Computed values

MoZrTi2Se8 (P2/m)
functional: HSEsol
total magnetic moment per atom: 0.1 Bohr magnetons per atom

PtNp (Cmcm), (001) biaxial strain, ε = +2%
functional: DFT-LDA
total magnetic moment per atom: 1.9 Bohr magnetons per atom